First-principles data

PET-MAD-S 1.6+D3(BJ) (machine-learned potential) run on monoclinic InAlCl₆ (space group #5), +0.5% biaxial strain parallel to (001) finished: energy relative to the unstrained cell = 0.299 meV/atom, mean in-plane stress, positive in tension = 0.392 GPa
r2SCAN+D3(BJ)-ATM run on tetragonal Cd₂ZnSeTe₂ (space group #119), [001]–[100] shear strain: +3.6% finished: energy relative to the unstrained cell = 2.942 meV/atom, shear stress = 0.862 GPa
PET-OMat-S (machine-learned potential) run on red ZnP₂, uniaxially strained by -0.75% along [001] finished: energy relative to the unstrained cell = 0.323 meV/atom, uniaxial stress, positive in tension = -0.701 GPa
r²SCAN run on wurtzite BeS (space group P63mc), +1.5% biaxial strain in the (11-20) plane, other dimensions held finished: energy relative to the unstrained cell = 4.673 meV/atom, mean in-plane stress, positive in tension = 3.487 GPa
r²SCAN run on monoclinic BaCaNi (space group #11), uniaxially strained by +1% along [100] finished: energy relative to the unstrained cell = 0.111 meV/atom, uniaxial stress, positive in tension = 0.089 GPa
PET-OMat-S (machine-learned potential) run on Ti2Rh4SiGe (space group Cmmm), +1.5% biaxial strain in the (001) plane, other dimensions held finished: energy relative to the unstrained cell = 9.343 meV/atom, mean in-plane stress, positive in tension = 6.799 GPa
mBEEF run on trigonal BeCd₂Te₃ (space group #156), -1.2% biaxial strain parallel to (0001) finished: energy relative to the unstrained cell = 2.728 meV/atom, mean in-plane stress, positive in tension = -1.005 GPa
r²SCAN run on monoclinic LaLuNb₂O₈ (space group #8), (001) biaxial strain, ε_∥ = +2%, ε_⊥ = 0 finished: energy relative to the unstrained cell = 9.736 meV/atom, mean in-plane stress, positive in tension = 5.548 GPa
DFT-LDA run on trigonal CaScCu₂Pb₂ (space group #164), +0.5% biaxial strain parallel to (0001) (remark: doubtful) finished: energy relative to the unstrained cell = 0.346 meV/atom
SevenNet-l3i5+D3(BJ) (machine-learned potential) run on monoclinic SO₃ (space group #14), +1.5% biaxial strain parallel to (001) finished: energy relative to the unstrained cell = 0.712 meV/atom, mean in-plane stress, positive in tension = 0.533 GPa
r²SCAN run on rhombohedral Rb₂K₂BeAsP (space group #160), uniaxially strained by -1% along [112̄0] finished: energy relative to the unstrained cell = 0.271 meV/atom, uniaxial stress, positive in tension = -0.246 GPa
DFT-LDA run on zinc-blende GaAs (space group F-43m), +3.6% uniaxial strain along [111] finished: energy relative to the unstrained cell = 11.87 meV/atom, uniaxial stress, positive in tension = 4.655 GPa